Computed values

- Cs2NaAs (P6_3/mmc): r²SCAN+rVV10 elastic constant (C11) 28.3 GPa, elastic constant (C12) 11.4 GPa, elastic constant (C13) 10.3 GPa, elastic constant (C33) 15.7 GPa, elastic constant (C44) 11.1 GPa
- CaVSbO6 (P-31c): r2SCAN meta-GGA elastic constant (C11) 253 GPa, elastic constant (C12) 133 GPa, elastic constant (C13) 60.0 GPa, elastic constant (C33) 117 GPa, elastic constant (C44) 44.5 GPa, elastic constant (C15) 18.1 GPa
- Zn2SnS4 (I-42m): r2SCAN meta-GGA elastic constant (C11) 58.1 GPa, elastic constant (C12) 29.4 GPa, elastic constant (C13) 34.4 GPa, elastic constant (C33) 68.8 GPa, elastic constant (C44) 36.1 GPa, elastic constant (C66) 34.4 GPa
- Sc3PdGe3 (C2/m): r2SCAN meta-GGA elastic constant (C44) 67.0 GPa, elastic constant (C55) 56.4 GPa, elastic constant (C66) 65.8 GPa, elastic constant (C15) 3.3 GPa, elastic constant (C25) 3.1 GPa, elastic constant (C35) 2.6 GPa